DFT results

MnRhCl₆ (C2), magnetic configuration: parallel
functional: rev-vdW-DF2
mean atomic volume: 22 Å3/atom

Pb₄H₈N₂S₂ (C2/c)
functional: r2SCAN+rVV10
remark: doubtful
electron effective mass m*: 0.52 m₀

Rb₃CoH₆ (Fm-3m), (111) biaxial strain, ε = -1.2%
functional: DFT-PBEsol
mean atomic volume: 15 Å3/atom

Nb₄Al₃ (I4/mmm), (001) biaxial strain, ε = +1.5%
functional: PET-OMat-S (machine-learned potential)
E_strained − E_unstrained: 5.575 meV per atom
⟨σ∥⟩ (tension positive): 3.362 GPa

AlIn2Se3 (P1)
functional: GW (G0W0 from r2SCAN)
computed electronic band gap: 2.1 eV

PbCdSSe (P2/m)
functional: DFT-r2SCAN
lattice parameter a: 7.152 Å
lattice constant b: 4.131 Å
c lattice constant: 7.154 Å
theoretical density: 7.174 g/cm³
average nearest-neighbor distance: 2.900 Å
lattice parameter β (conventional cell): 109.4 °

YbPt₅ (P6/mmm), +2.4% [0001] uniaxial strain, lateral dimensions fixed
functional: DFT-r2SCAN
remark: doubtful: two programs disagree under PBEsol
density of states within about 0.2 eV of the Fermi energy: 0.600 states/eV per atom
E_strained − E_unstrained: 12.17 meV per atom

In₄Se₃ (R-3m)
functional: rSCAN
remark: doubtful
density of states within about 0.2 eV of the Fermi energy: 0.401 states/eV per atom

MgCd2Zn2O5 (Cm)
functional: SevenNet-l3i5+D3(BJ) (machine-learned potential)
mean atomic volume: 14 Å3/atom

Ca₃HfTiO₇ (I4mm), at 8 gigapascals
functional: DFT-PBEsol
harmonic mean of the directional hole effective masses: 1.288 m₀

RhLiZnGa (Pm)
functional: DFT-r2SCAN
remark: doubtful: the cell may not be fully relaxed
longest Rh–neighbour distance in the first coordination sphere: 3.269 Å

Ca₃Al₂O₆ (I4/mmm)
functional: DFT-PBEsol
electron effective mass m*: 0.56 m₀

SnSbSe (Pnna)
functional: PET-OMat-S (machine-learned potential)
remark: doubtful: it includes the strain energy of another functional's geometry
formation energy from the elements: -0.2 eV/atom

C₁₆H₁₀ZnN₄S₄ (C2)
functional: rVV10
harmonic mean of the directional hole effective masses: 4.163 m₀

Fe₆GaGe (P4/mmm), (001) biaxial strain, ε = +3%
functional: TM
magnetic moment per atom: 1.7 μB per atom

Sc₅Rh₄Cu (P4/mmm)
functional: DFT-HSE06
computed electronic band gap: 0.0 eV